| crystal | space group | theory | ion-clamped dielectric constant (Eg increased to the HSE06 value) | static dielectric constant with the band gap corrected to the HSE06 value |
|---|---|---|---|---|
| zincblende CdS | F-43m, cubic | PBEsol, with the gap widened to HSE06's | 5.3 | 9.2 |
| ZnAlSbTe | R3m | PBEsol, with the gap widened to HSE06's | 9.6 | 12.0 |